Calculated properties

According to r2SCAN with HSE06's shift, amorphous Te$_{0.51}$Sb$_{0.4}$Ge$_{0.09}$ (remark: a learned potential made the glass; this method failed a lab check: Tauc gap, between like materials) has a calculated E$_g$ (Tauc) of 0.488 eV.
At the r2SCAN with HSE06's shift level, amorphous silicon yttrium aluminum barium oxynitride (Si$_{0.52}$Y$_{0.23}$Al$_{0.18}$Ba$_{0.07}$O$_{0.992}$N$_{0.489}$) (remark: a learned potential made the glass) shows a calculated E$_g$ (Tauc) of 4.606 eV and a refractive index at a wavelength of 633 nm of 1.848.
At the r2SCAN with HSE06's shift level, amorphous Ge42As20S38 (remark: a learned potential made the glass; this method failed a lab check: Tauc gap, between like materials) shows a calculated E$_g$ (Tauc) of 0.960 eV.
According to r2SCAN with HSE06's shift, amorphous Ta$_{0.93}$Ge$_{0.07}$O$_x$ (remark: a learned potential made the glass) has a calculated E$_g$ (Tauc) of 4.652 eV and a refractive index at a wavelength of 633 nm of 2.092.
According to r2SCAN with HSE06's shift, amorphous Al50Ca50 oxide (remark: a learned potential made the glass) has a calculated E$_g$ (Tauc) of 5.294 eV and a refractive index at a wavelength of 633 nm of 1.719.
At the r2SCAN with HSE06's shift level, amorphous zirconium hafnium oxide (Zr$_{0.9}$Hf$_{0.1}$O$_2$) (remark: a learned potential made the glass) shows a calculated E$_g$ (Tauc) of 5.123 eV and a refractive index at a wavelength of 633 nm of 2.216.
According to r2SCAN with HSE06's shift, amorphous Hf$_{0.75}$Ti$_{0.25}$O$_x$ (remark: a learned potential made the glass) has a calculated E$_g$ (Tauc) of 4.275 eV and a refractive index at a wavelength of 633 nm of 2.168.
At the r2SCAN with HSE06's shift level, amorphous Se$_{0.41}$Ge$_{0.31}$As$_{0.28}$ (remark: a learned potential made the glass; this method failed a lab check: Tauc gap, between like materials) shows a calculated E$_g$ (Tauc) of 1.122 eV.